Simulation summary

- a-SiO2 with an OH site density of 4.1 sites/nm², MoCl5 adsorbed on a full inhibitor layer of pivalic acid (bound by tBuCOOH + OH* → C5H9O2* + H2O; 2.8 per nm²), 1.45 nm² cell, gas at 10 Pa: transition-state theory on r2SCAN+rVV10 (remark: not checked against measurements; one patch of a glass that a learned potential made; the slab has a lower form; with estimated vibrations) log10 of the equilibrium fractional coverage by the intact molecule at 400 °C, ignoring reactions -7.0
- bare Cu(111), tricarbonyl(2,3-dimethylbutadiene)ruthenium adsorbed on a full inhibitor layer of aniline (bound by aniline → C6H6N* + ½ H2; 5.4 per nm²), 1.48 nm² cell, gas at 10 Pa: transition-state theory on optB88-vdW//r2SCAN+rVV10 (remark: not checked against measurements; with estimated vibrations) log10 of the equilibrium fractional coverage by the intact molecule at 250 °C, ignoring reactions -9.4
- bare (110) face of tungsten, triethylaluminium adsorbed on a full inhibitor layer of aniline (bound by aniline → C6H6N* + ½ H2; 2.0 per nm²), 1.48 nm² cell, gas at 10 Pa: transition-state theory on rev-vdW-DF2//r2SCAN+rVV10 (remark: not checked against measurements; the inhibitors move aside, over an unknown barrier; with estimated vibrations) log10 of the equilibrium fractional coverage by the intact molecule at 250 °C, ignoring reactions 0.0
- bare TiN(100), RuO4 adsorbed on a full inhibitor layer of thiophene (bound by thiophene → C4H3S* + ½ H2; 3.9 per nm²), less one molecule per cell,, 1.78 nm² cell, gas at 10 Pa: transition-state theory on optB88-vdW//r2SCAN+rVV10 (remark: not checked against measurements; its electronic state is in doubt; with estimated vibrations) log10 of the equilibrium fractional coverage by the intact molecule at 250 °C, ignoring reactions 0.0
- bare (0001) face of ruthenium, H2 adsorbed on a full inhibitor layer of bis(dimethylamino)dimethylsilane (bound by SiMe2(NMe2)2 → SiC6H17N2* + ½ H2; 1.9 per nm²), 1.57 nm² cell, gas at 10 Pa: transition-state theory on optB88-vdW//r2SCAN+rVV10 (remark: r2SCAN+rVV10 missed its lab check on layers' densities and losses; the reference surface relaxed to a lower form) log10 of the equilibrium fractional coverage by the intact molecule at 250 °C, ignoring reactions -8.6
- amorphous Si3N4 with 4.3 NH2 and 4.3 NH per nm², HfCl4 adsorbed on a full inhibitor layer of benzoic acid (bound by PhCOOH + NH2* → C7H5O2* + NH3; 4.3 per nm²), less one molecule per cell,, 1.16 nm² cell, gas at 10 Pa: transition-state theory on HSE06-D3(BJ)//r2SCAN+rVV10 (remark: not checked against measurements; one patch of a glass that a learned potential made; the slab has a lower form; with estimated vibrations) log10 of the equilibrium fractional coverage by the intact molecule at 250 °C, ignoring reactions -6.1
- hydroxylated ZrO2(-111) in the monoclinic phase, with 4.5 bridging OH/nm², tetrakis(dimethylamido)zirconium adsorbed, 1.33 nm² cell, gas at 10 Pa: transition-state theory on rev-vdW-DF2//r2SCAN+rVV10 (remark: not checked against measurements; includes a rearrangement of the surface) log10 of the equilibrium fractional coverage by the intact molecule at 250 °C, ignoring reactions -0.1
- a-WO3 with 4.1 OH/nm² (W native oxide model), MoO2Cl2 adsorbed on a full inhibitor layer of ethanol (bound by EtOH + OH* → C2H5O* + H2O; 3.4 per nm²), 1.46 nm² cell, gas at 10 Pa: transition-state theory on HSE06-D3(BJ)//r2SCAN+rVV10 (remark: not checked against measurements; one patch of a glass that a learned potential made; with estimated vibrations) log10 of the equilibrium fractional coverage by the intact molecule at 400 °C, ignoring reactions -6.6
- bare Mo(110), tricarbonyl(trimethylenemethane)ruthenium adsorbed on a full inhibitor layer of acetic acid (bound by AcOH → C2H3O* + O* + ½ H2; 3.9 per nm²), 1.54 nm² cell, gas at 10 Pa: transition-state theory on optB88-vdW//r2SCAN+rVV10 (remark: not checked against measurements; the inhibitors move aside, over an unknown barrier; with estimated vibrations) log10 of the equilibrium fractional coverage by the intact molecule at 250 °C, ignoring reactions -8.4
- a-Al2O3 with an OH site density of 7.2 sites/nm², methanethiol adsorbed, 1.11 nm² cell, gas at 10 Pa: transition-state theory on HSE06-D3(BJ)//r2SCAN+rVV10 (remark: not checked against measurements; one patch of a glass that a learned potential made; the slab has a lower form) log10 of the equilibrium fractional coverage by the intact molecule at 250 °C, ignoring reactions -5.3